Simulation summary

Compound	Space group	Theory	Cell volume per atom [Å^3/atom]
Ca2Zr3Ge4	Pnma	DFT-r2SCAN	21.6